Simulation summary

single Na impurity in porous organosilicate glass (SiCOH) with methyl groups numbering two-thirds of the Si atoms, charge state +1, averaged over cells | PBEsol on r2SCAN geometries (remark: not checked against measurements; the glass is a bond-switching model; a saddle is unconfirmed) | barrier for 10 Å migration out of its deepest site: 0.63 eV
amorphous SiO₂ with 4.1 OH/nm², reaction O-H* + Hf(OiPr)4 → O-Hf(OiPr)3* + iPrOH (Hf(OiPr)4 = tetraisopropoxohafnium) at a full inhibitor layer of acetic acid (bound by AcOH + OH* → C2H3O2* + H2O; 3.4 per nm²), 1.45 nm² of surface per supercell | optB88-vdW//r2SCAN+rVV10 (remark: not checked against measurements; from a constrained structure, not a true saddle; one patch of a glass that a learned potential made; the slab has a lower form; the true top may be higher) | E_TS relative to the separated reactants: -1.00 eV | E_a from the adsorbed state: 0.94 eV | shift of the transition-state energy by the inhibitor, inhibited less uninhibited surface, each at its best site: 0.60 eV